Calculated properties

## V_O with added N near the a-HfO2/a-InGaZn4O7 interface, 2.7 Å into the amorphous InGaZn4O7 from interface 1
DFT-r2SCAN results
remark: one site in one model; the glass itself may hold the carrier; the passivant doesn't stay bonded at the defect; the defect moves or rebonds away from this site; includes a wider rearrangement of the stack; an unsure charge correction; its depth differs with its charge; the same calculation in HSE06 missed its lab check
ε(+5/+4) − E_VBM, a-InGaZn4O7: 0.86 eV